Calculated properties

| Formula | Symmetry | System | measured | Theory | Remark | Result |
|---|---|---|---|---|---|---|
| Zn₂Co₃Ge₂(0001) slab | R3̄m | 12.9 Å slab | - | r2SCAN | - | mean nearest-neighbour (NN) spacing 2.388 Å; height difference between the highest and lowest nuclei in the film 11.29 Å; smallest interatomic separation 2.294 Å |
| Rh₈LaMg₃ | Cm | neutral Mg_Rh defect (site 4 of 4), 36-site supercell, all Δμ = 0 relative to the elemental phases | - | HSE06 | doubtful: it includes the strain energy of another functional's geometry | formation energy -0.24 eV |
| Cs3Rb2CuSb2 | R-3m | neutral Sb vacancy, 32-atom cell | - | HSE06 | - | theoretical largest energy gap near the Fermi level 0.647 eV; theoretical energy gap between occupied and unoccupied states 0.464 eV; total spin magnetic moment of the cell 1 Bohr magnetons; highest spin moment of any atom 0.071 Bohr magnetons |
| Zr6PdSn2 | P31m | Sb substituting for Sn, 1 in 6 | - | HSE06 | - | energy of substitution -0.76 eV |
| MnMg₂Se₃ | Cm | neutral V_Mg defect, 30 atoms per supercell | - | PBEsol | not the ground state; doubtful: it relaxed to a cell whose proportions differ from the given one's by over 8% | total spin magnetic moment of the cell 23 Bohr magnetons; highest spin moment of any atom 3.979 Bohr magnetons |
| Zn₂HgMgTe₃Se | Cm | - | - | HSE06 | - | E_f -0.67 eV atom⁻¹ |
| AlPtMo₆ | P4̄m2 | neutral Oᵢ defect, 32 atoms per supercell | - | HISS | - | density of states within about 0.4 eV of the Fermi energy 0.447 states/eV per atom |
| AcCN2F | P21/m | - | - | PBEsol | - | E_f -1.75 eV atom⁻¹ |
| NiFe₇B₄ | Amm2 | neutral V_B defect, 36-site supercell, all Δμ = 0 relative to the elemental phases | - | SevenNet-0 (machine-learned potential) | - | formation energy 1.33 eV |
| tetragonal silver gallium disulfide | - | - | band gap = 2.64 eV (chalcopyrite) | HISS | - | theoretical largest energy gap near the Fermi level 2.788 eV; theoretical energy gap between occupied and unoccupied states 2.788 eV |
| W2Ir3Co3 | Amm2 | Pt substituting for Ir (site 1 of 2), 1 in 12 | - | HSE06 | - | density of states within about 0.4 eV of the Fermi energy 0.345 states/eV per atom; electron spin polarization in an energy window around EF 28.62 %; total spin magnetic moment of the cell 17.23 Bohr magnetons; highest spin moment of any atom 1.950 Bohr magnetons |
| Ni₁₂Pt₂Si₇ | P6̄ | neutral V_Si defect (site 1 of 3), 42 atoms per supercell | - | HSE06 | - | density of states within about 0.4 eV of the Fermi energy 0.304 states/eV per atom |
| CaAu8Al4 | C2/m | Ge substituting for Al, 1 in 8 | - | r2SCAN | - | energy of substitution 1.42 eV |
| Sn₂ZrHf₂S₁₀ | Cm | 2D slab, 1L | - | SevenNet-0+D3(BJ) (machine-learned potential) | - | cleavage energy Ecl 0.36 J/m2 |
| GeSb₄Se₄ | P3̄m1 | Pb_Ge defect, on 1 of 4 sublattice sites | - | rVV10 | - | theoretical energy gap between occupied and unoccupied states 0.000 eV |
| IrCo | P-3m1 | (10-11) surface, 8.8 Å film | - | HSE06 | doubtful: it includes the strain energy of another functional's geometry | specific surface energy 2.65 J/m2 |
| HfZrBi | I4mm | (110) surface, 13.2 Å film | - | HISS | - | WF 3.85 eV |
| LaNiGe2 | Pnma | (001) surface, 10.5 Å film | - | HSE06 | - | density of states within about 0.2 eV of the Fermi energy 0.446 states/eV per atom |
| AlRbCs₂Cl₆ | Fm3̄m | neutral Rbᵢ defect, 30-site supercell, all Δμ = 0 relative to the elemental phases | - | N12 | doubtful: it includes the strain energy of another functional's geometry | formation energy 1.63 eV |
| Al₄Ir₅Ta | P4/mmm | neutral Ta_Al defect (site 1 of 2), 40-site supercell, all Δμ = 0 relative to the elemental phases | - | HSE06 | doubtful: it includes the strain energy of another functional's geometry | formation energy 1.27 eV |
| ZrY₅N₆(0 1 0) slab | C2/m | 10.2 Å slab | - | HSE06 | - | theoretical band gap 0.00 eV |
| Mo2SSe2Te | C2/m | sheet, 2 layers | - | r2SCAN | - | E_vac − E_CBM 4.57 eV |
| Zn₂CdO₃(0 1 0) slab | Cc | 10.1 Å slab | - | r2SCAN | - | specific surface energy 1.05 J/m2 |
| SrAuBi2 | P4/nmm | - | - | PBEsol | without LO-TO splitting | highest-frequency Γ mode without LO–TO splitting 131 cm^-1 |